Task: estimate the r²SCAN+D3(BJ) result for Ga2SeS (space group R3m).
Answer: calculated minimum vertical band gap 1.742 eV

Task: estimate the GGA-PBEsol result for PbMn$_{2}$Cl$_{6}$ (space group P-31m) (uniaxially strained by -1% along [0001]).
Answer: electron effective mass 1.25 m_e